First-principles data

SOGGA11 gives trigonal Li2RhO2F (No. 164) a bulk modulus of 116 GPa.
DFT (r2SCAN) predicts that Ru4Ni2Al5Ga (I4/mmm) has a bulk modulus of 202 GPa.